Task: estimate the r²SCAN result for NaKH2 [R3m].
Answer: lowest q = 0 optical phonon frequency ν_opt (minus sign if imaginary) 68.33 cm-1, ⟨ε_∞⟩ 2.761, mean long-wavelength refractive index 1.662 and refractive index difference n_e − n_o -0.011

Task: estimate the optB88-vdW result for Hf3Te5Se [R3, No. 146].
Answer: DOS within ~0.2 eV of E_F 0.158 states/eV per atom, modulus of rigidity (Hill average) 19.12 GPa, isotropic Young's modulus in the Voigt–Reuss–Hill (VRH) scheme 46.94 GPa, elastic tensor component C11 88.18 GPa, elastic tensor component C12 18.39 GPa and elastic tensor component C13 10.44 GPa

Task: estimate the LDA result for Al4PN3 [Pm-3m, No. 221].
Answer: ΔH_f -0.78 eV/atom

Q: What does LDA give for KLiMg3O4 [Cm, No. 8]?
A: The ΔH_f is -2.68 eV/atom.